Computed values

| Crystal | Case | Theory | Remark | Result |
|---|---|---|---|---|
| H3O⁺-assisted hydrolysis of Si(OSiH3)2F–OSiH3 (a cluster mimicking SiO2) at the Si–O bond in water | 3 further explicit waters, etchant at 1 mol/L, associative path | DLPNO-CCSD(T)/CBS//B3LYP-D4 plus ωB97M-V/SMD solvation | this method missed its lab check; probably too high, as the hydronium must stay beside the bond | Gibbs energy of the first intermediate relative to the separated reactants (adduct, 25 °C) 84.6 kJ/mol; Gibbs energy of the second transition state relative to the separated reactants (2 H transfers, 25 °C) 104.0 kJ/mol; Gibbs energy of the second intermediate relative to the separated reactants (adduct, 25 °C) 92.4 kJ/mol; Gibbs energy of the third intermediate relative to the separated reactants (adduct, 25 °C) 94.3 kJ/mol |
| aqueous cleavage of the Si-N bond of SiCl(OH)2-NHSiH3 (a cluster model of nitride with leftover Cl) by F⁻ | 3 further explicit waters, etchant at 1 mol/L, associative path | ωB97M-V/C-PCM//B3LYP-D4 | this method missed its lab check | Gibbs energy of the first intermediate relative to the separated reactants (adduct, 25 °C) -26.5 kJ/mol; Gibbs energy of the second transition state relative to the separated reactants (H transfer, 25 °C) 53.3 kJ/mol; Gibbs energy of the second intermediate relative to the separated reactants (adduct, 25 °C) 43.5 kJ/mol; Gibbs energy of the third transition state relative to the separated reactants (Si-N breaks, 25 °C) 51.1 kJ/mol |
| aqueous-phase Si–N bond breaking by H3PO4 in silicon nitride modeled by the Si(NHSiH3)2(NH2)-NH2 cluster | 3 further explicit waters, etchant at 1 mol/L, associative path | ωB97M-V/SMD//B3LYP-D4 | this method missed its lab check | Gibbs energy of the first intermediate relative to the separated reactants (adduct, 25 °C) -34.2 kJ/mol; Gibbs energy of the second transition state relative to the separated reactants (2 H transfers, 25 °C) -25.5 kJ/mol; Gibbs energy of the second intermediate relative to the separated reactants (adduct, 25 °C) -46.4 kJ/mol; Gibbs energy of the third transition state relative to the separated reactants (Si-N breaks, 25 °C) -33.9 kJ/mol |
| the aqueous cleavage of the Ga-P bond of GaCl2(H2O)-PH2 (a cluster model of GaP) by HBr | 3 further explicit waters, etchant at 1 mol/L, its parts already together, a path on which the metal first binds the new group | LC-ωPBE-D3(BJ)/SMD//B3LYP-D4 | this method missed its lab check; includes the metal's uptake of water; the metal may hold too few waters | Gibbs energy of the first intermediate relative to the separated reactants (with the bond whole and no new group other than water on the metal, 25 °C) -9.4 kJ/mol |
| attack of aqueous F⁻ that breaks the Si–Si bond of the SiGe cluster model SiF3-Si(SiH3)(GeH3)2 | 3 further explicit waters, etchant at 1 mol/L, associative path | r2SCAN-D4/SMD//B3LYP-D4 | this method missed its lab check | Gibbs energy of the first intermediate relative to the separated reactants (adduct, 25 °C) -26.2 kJ/mol; Gibbs energy of the second transition state relative to the separated reactants (Si-O forms, 25 °C) -2.2 kJ/mol; Gibbs energy of the second intermediate relative to the separated reactants (adduct, 25 °C) -16.5 kJ/mol; Gibbs energy of the third transition state relative to the separated reactants (Si-Si breaks and H transfer, 25 °C) 14.0 kJ/mol; Gibbs energy of the third intermediate relative to the separated reactants (with the bond broken and a new group on the center, 25 °C) -6.9 kJ/mol; Gibbs energy of the product complex relative to the separated reactants (25 °C) -114.3 kJ/mol |
| the aqueous cleavage of the Si-O bond of SiF3-OSiH3 (a cluster model of SiO2) by HF2⁻ | no further explicit waters, etchant at 1 mol/L, associative path | LC-ωPBE-D3(BJ)/SMD//B3LYP-D4 | this method missed its lab check; with so few waters the separated reactants lie too high, so the etchant seems too reactive | Gibbs energy of the first intermediate relative to the separated reactants (adduct, 25 °C) -23.8 kJ/mol; Gibbs energy of the second transition state relative to the separated reactants (Si-F forms and H transfer, 25 °C) 36.2 kJ/mol; Gibbs energy of the second intermediate relative to the separated reactants (adduct, 25 °C) -37.2 kJ/mol; Gibbs energy of the third transition state relative to the separated reactants (Si-O breaks, 25 °C) -25.1 kJ/mol; Gibbs energy of the product complex relative to the separated reactants (25 °C) -42.3 kJ/mol |
| Ge–O bond cleavage in GeF3-OSiH3, a cluster model of oxidized SiGe, via acidic hydrolysis with H3O⁺ in aqueous solution | 3 further explicit waters, etchant at 1 mol/L, associative path | LC-ωPBE-D3(BJ)/SMD//B3LYP-D4 | this method missed its lab check | Gibbs energy of the first intermediate relative to the separated reactants (adduct, 25 °C) 23.6 kJ/mol; Gibbs energy of the second transition state relative to the separated reactants (Ge-O forms, 25 °C) 24.8 kJ/mol; Gibbs energy of the second intermediate relative to the separated reactants (adduct, 25 °C) 1.4 kJ/mol; Gibbs energy of the third transition state relative to the separated reactants (H transfer, 25 °C) 17.9 kJ/mol; Gibbs energy of the third intermediate relative to the separated reactants (adduct, 25 °C) 2.2 kJ/mol; Gibbs energy of the fourth intermediate relative to the separated reactants (adduct, 25 °C) 8.8 kJ/mol |
| H3PO4-mediated Si–O bond scission in the SiO2 model cluster SiF3-OSiH3 in water | 3 further explicit waters, etchant at 1 mol/L, associative path | DLPNO-CCSD(T)/CBS//B3LYP-D4 plus ωB97M-V/SMD solvation | this method missed its lab check | Gibbs energy of the first intermediate relative to the separated reactants (adduct, 25 °C) 25.6 kJ/mol |